Simulation summary

## chlorinated (-111)-oriented slab of monoclinic HfO2 with 9.2 × 10¹⁴ chlorine atoms per cm², ligand transfer Cl* + HI → I* + HCl, which hands I to a top Hf atom (originally bonded to 4 O and 3 Cl), cell area 1.31 nm²
r²SCAN+rVV10 results
remark: includes the strain of a crowded layer; the saddle may be that of another motion
Bader charge on the reacting Hf atom in the transition state: 2.55 e
Bader charge on the reacting Cl atom in the transition state: -0.29 e
Bader charge on the reacting H atom in the transition state: 0.32 e
Bader charge on the reacting I atom in the transition state: -0.53 e

## amorphous Ga-Zn oxide (Ga:Zn = 1:5), Zn atom (bonded to 4 O at 1.96 to 2.05 Å), defect-free, quenched sample 5
r²SCAN with semicore states results
remark: such values missed their lab check; a learned potential made the glass
electric quadrupole interaction constant C_Q(⁶⁷Zn): 20.4 MHz

## the reaction Zn(C2H5)2* → Zn(C2H5)* + C2H5* on Mo(110) precovered with 8.0 Cl per nm², 1.12 nm² cell
r²SCAN+rVV10//rev-vdW-DF2 results
remark: the same calculation in rev-vdW-DF2 missed its lab check on clean surfaces' barriers; the saddle has no imaginary mode on a rigid slab; the layer rearranges into a higher form than its reference, and a lower one may exist
apparent activation barrier, referenced to the gas-phase reactant: -0.56 eV
transition-state destabilization relative to the clean surface, both energies referenced to the gas (positive = less stable): 1.37 eV

## a-InGaZnO (In:Ga:Zn = 3:2:1), O atom (bonded to 2 In and 1 Zn; 3.61 Å from the defect) at interstitial H (charge +1; as a hydroxyl; nearest metals Zn at 2.4 Å, In at 2.5 Å, Zn at 2.5 Å, Ga at 2.6 Å and Zn at 2.7 Å)
HSE06 on r²SCAN geometries results
remark: such values missed their lab check; a learned potential made the glass; the sign means little, as η is near 1
C_Q(¹⁷O): 4.56 MHz

## bulk InAs (F-43m) in which Sn substitutes for 6.25% of the As (N_Sn = 1.1×10²¹ cm⁻³), without spin-orbit coupling, r2SCAN+rVV10 cell size and shape kept as before doping, periodically spaced neutral dopants
HSE06 on r²SCAN geometries results
remark: not checked against measurements
spectral weight of the unfolded band at the Fermi surface: 60 %
tin admixture in the band at the Fermi energy: 18 %
host band weight on the substitution site before doping (at the Fermi surface): 4.5 %

## α-quartz SiO2(10-10) with 7.6 vicinal silanols per nm², In atom (bonded to 3 C, and to O of the surface) of intact adsorbed InMe3, coverage 0.76 per nm²
r²SCAN ΔSCF on r²SCAN+rVV10 geometries results
remark: its lab check passed, but had no case like this; its calibration, in a metal, may not carry over
In 3d5/2 binding energy (referenced to the vacuum level of the adsorbate-free surface, calibrated to one measured line): 449.55 eV

## Zn2SnO4 (P4122) with Ti on 6.25% of the Zn sites (1.5×10²¹ cm⁻³), periodic array of neutral dopants, site beside 6 O, at the undoped r2SCAN lattice, site symmetry 2, no spin-orbit coupling
DFT (r2SCAN) results
remark: not checked against measurements
doping-induced shift of the lowest level of the split valence band edge (majority spin): -0.416 eV
share of the majority-spin VBM spectral weight carried by the lowest split level: 11 %
doping-induced shift of the second-lowest level of the split valence band edge (majority spin): -0.082 eV
share of the valence-band-edge spectral weight in its second-lowest split component (majority spin): 45 %
change in energy on doping of the third-lowest level split from the valence band edge, majority spin: 0.016 eV
majority-spin weight of the third-lowest level split from the VBM: 29 %

## InGaZnO4 (amorphous, low density, 5.53 g/cm³), O atom (bonded to 1 Ga and 3 Zn; 3.49 Å from the defect) at interstitial H (charge +1; as a hydroxyl; nearest metals Zn at 2.4 Å, Ga at 2.7 Å, Zn at 2.8 Å, Ga at 2.8 Å and Zn at 2.9 Å)
DFT (r2SCAN) results
remark: such values missed their lab check; a learned potential made the glass
C_Q(¹⁷O): 2.90 MHz
asymmetry η_Q of the quadrupole coupling tensor: 0.74